Simulation summary

DFT (PBEsol) gives orthorhombic ordered In0.5Al0.5As0.5Sb0.5 (space group Pmm2) (at 1 GPa) a calculated energy band gap of 0.25 eV.
PBE0 predicts that tetragonal Be1 Hg4 Se5 (space group I-4) (+2% (001) biaxial strain, out-of-plane dimension fixed) has a calculated energy band gap of 1.07 eV.
HSE06 hybrid DFT gives antifluorite Li2O (uniaxial strain ∥ [001]: +0.5%) a calculated E_g^dir of 7.018 eV.
r2SCAN meta-GGA gives tetragonal In2 Sb1 Se1 (space group P4/mmm) (remark: without LO-TO splitting) a highest Γ-point phonon frequency of 164 1/cm.
r2SCAN meta-GGA predicts that monoclinic F4 O1 Rb2 S1 Te1 (space group Cm) has a V/N of 20.2 A^3/atom.
SevenNet-0 (machine-learned potential) predicts that hexagonal Ga3 Ti4 (space group P6/mmm) (remark: without LO-TO splitting) has a highest Γ-point phonon frequency of 277 1/cm.
HSE06 hybrid DFT predicts that hexagonal Cu2 Ga3 La1 (space group P6/mmm) has a calculated energy band gap of 0.00 eV.
r2SCAN+D3(BJ)-ATM predicts that cubic Ba2 Ga1 Nb1 O6 (space group Fm-3m) (+3% biaxial strain parallel to (111)) has a total (electronic + ionic) dielectric constant of 57.1.
PET-OMat-S (machine-learned potential) predicts that rhombohedral ordered GeS0.8Te0.2 (space group R-3m) has a lowest q = 0 optical phonon frequency ν_opt (minus sign if imaginary) of -129.1 1/cm.
DFT (PBEsol) gives tetragonal Bi1 Cu2 La1 O2 Te2 (space group P4mm) (remark: doubtful: the gap is so narrow that the bands may be crossed or inverted) a calculated E_g^dir of 0.146 eV.
RPA@r2SCAN gives tetragonal C4 Si3 Zr1 (space group P-4m2) a formation energy per atom of -0.11 eV atom⁻¹.
r2SCAN meta-GGA gives tetragonal ordered In0.5Al0.5P0.5As0.5 (space group P-4m2) a formation energy per atom of -0.51 eV atom⁻¹.